Calculated properties

α-cristobalite SiO2(101) with 4.9 single silanols per nm², reaction O-H* + SiH2I2 → O-SiHI2* + H2 (first ligand exchange), 1.63 nm² cell; HSE06-D3(BJ)//r²SCAN+rVV10 with a ωB97M-V cluster correction (remark: r2SCAN+rVV10 missed its lab check on barriers); E(TS) − E(adsorbed reactants) 1.64 eV; ΔETS (vs. separated reactants) 0.93 eV; back-reaction barrier from the surface-bound products 2.37 eV; overall energy barrier including desorption (largest rise from any state to a subsequent one) 1.64 eV
Si(100)-(2×1) passivated with one Cl per dimer atom (two per dimer), etch step (*Ge)2SiCl2 + Cl2(g) → (*Ge)SiCl3 + *GeCl (Cl2 breaking the Si-Ge back bond; once the site has reacted with 1 Cl2; Ge in place of three of the site's Si neighbours), in-plane supercell area: 1.18 nm2; HSE06-D3(BJ)//r²SCAN+rVV10 (remark: r2SCAN+rVV10 missed its lab check on barriers; a lower path may exist; includes the strain of a crowded layer); forward activation barrier starting from the adsorbed reactant 0.67 eV; ΔETS (relative to the separated reactants) 0.45 eV; reverse barrier 2.87 eV; overall activation energy, taken as the largest climb from any state to a later one 0.67 eV
amorphous TiO2 with 4.1 OH per nm², carrying the product of O-H* + MoF6 → O-MoF5* + HF (with that O pulled off the surface in the product's settled form), reaction MoOF5* + H2 → MoHF5(OH)*, 1.46 nm² periodic slab model; ωB97M-V//r²SCAN+rVV10 (remark: not checked against measurements; one patch of a glass that a learned potential made; the precursor's own reaction is doubtful; the reference surface relaxed to a lower form); ETS − EIS, with the adsorbed state as initial state (IS) 2.47 eV; saddle-point energy relative to the isolated reactants 2.44 eV; annealed-surface reaction energy, separated reactants to adsorbed products 0.91 eV
clean (111) surface of copper, reaction C2H3O2* + H2O → AcOH + OH* at a full inhibitor layer of acetic acid (bound by AcOH → C2H3O2* + ½ H2; 6.7 per nm²), 1.48 nm² periodic slab model; optB88-vdW//r²SCAN+rVV10 (remark: r2SCAN+rVV10 missed its lab check on layers' densities and losses; includes a rearrangement of the surface; other bonds change too); ETS − EIS, with the adsorbed state as initial state (IS) 0.43 eV
β-Si3N4(0001) surface with OH and NH densities of 6.0 and 6.0 nm⁻², respectively, reaction Hacac → acac* + H* (by O-H scission, opening one of the surface's Si-N bonds; Hacac = acetylacetone (enol)), 1.50 nm² periodic slab model; HSE06-D3(BJ)//r²SCAN+rVV10 (remark: r2SCAN+rVV10 missed its lab check on barriers; the slab has a lower form); ETS − EIS, with the adsorbed state as initial state (IS) 2.17 eV; saddle-point energy relative to the isolated reactants 1.39 eV
Si0.5Ge0.5(100)-(2×1), with one Cl on each dimer atom, etch step (*Ge)(*Si)SiCl2 → the surface without it + SiCl2(g) (SiCl2 leaving; once the site has reacted with 1 HCl), in-plane supercell area: 1.22 nm2; HSE06-D3(BJ)//r²SCAN+rVV10 with a ωB97M-V cluster correction (remark: r2SCAN+rVV10 missed its lab check on barriers; a lower path may exist; includes the strain of a crowded layer; one random arrangement of the alloy; the saddle may be that of another motion); activation barrier 2.45 eV; overall barrier including desorption (largest rise from any state to a later one) 3.02 eV
clean monoclinic HfO2(-111), reaction HfCp(NMe2)3 → Hf(C5H5)(NMe2)2* + NMe2* (dissociative adsorption), 1.31 nm² simulation cell; r²SCAN+rVV10 (remark: this method missed its lab check on barriers; a higher saddle may lie on the way; a more strongly bound state lies off this path; the saddle covers only a later part of the step; the saddle may be that of another motion); surface reaction barrier from the adsorbed reactant, E_act 0.83 eV; overall reaction barrier, maximum energy rise from any state to a subsequent state 0.83 eV
TiN(111) with a full monolayer of O at the next-layer N lattice sites and 1/3 ML H bonded to O, reaction O-H* + TiCl4 → O-TiCl3* + HCl, 0.93 nm² periodic slab model; r²SCAN+rVV10 (remark: this method missed its lab check on barriers; a structure isn't fully relaxed); ETS − EIS, with the adsorbed state as initial state (IS) 0.56 eV; saddle-point energy relative to the isolated reactants -0.36 eV
amorphous Ta2O5 with 4.7 OH per nm², reaction C4H10O3P* + H2 → BuPO3H2 + H* at a full inhibitor layer of butylphosphonic acid (bound by BuPO3H2 + OH* → PC4H10O3* + H2O; 4.7 per nm²), 1.27 nm² cell; HSE06-D3(BJ)//r²SCAN+rVV10 (remark: r2SCAN+rVV10 missed its lab check on layers' densities and losses; one patch of a glass that a learned potential made; the reference surface relaxed to a lower form; the slab has a lower form); ETS − EIS, with the adsorbed state as initial state (IS) 0.86 eV; saddle-point energy relative to the isolated reactants 0.70 eV; ΔE, separated reactants → adsorbed products 0.57 eV; ΔE_rxn (separated reactants → separated products) 2.51 eV; reaction energy for desorption of the gaseous product 1.94 eV
a-Al2O3, reaction Al-O + CH3OH → Al-OCH3 + H-O of one molecule with one Al-O bond, at the bond with the most stable TS found; r²SCAN on r²SCAN+rVV10 geometries (remark: barely checked against measurements; a learned potential made the glass; probably about 0.2 eV too low, to judge by coupled cluster on molecules; the search is unsure in glasses with a metal; the molecule may have easier ways to react; the attacked bond doesn't fully break; a higher saddle may lie on the way); activation barrier ΔE‡ referenced to the molecule's most stable precursor state at the bond 0.04 eV
clean (110) surface of tungsten, reaction MoCl5 → MoCl4* + Cl* at a full inhibitor layer of methanesulfonic acid (bound by MeSO3H → CH3SO3* + ½ H2; 6.1 per nm²), 1.48 nm² periodic slab model; r²SCAN+rVV10 (remark: not checked against measurements; from a constrained structure, not a true saddle; the adsorbed precursor is ionized, so this holds only at about one per cell); ETS − EIS, with the adsorbed state as initial state (IS) 4.51 eV
otherwise bare Ge(001)-(2×1), reaction Br* + H* → HBr(g) (recombinative desorption) at the two atoms of one dimer (Ge-Br and Ge-H), 2.56 nm² simulation cell; HSE06-D3(BJ)//r²SCAN+rVV10 (remark: r2SCAN+rVV10 missed its lab check on barriers; no saddle was found); activation barrier 2.10 eV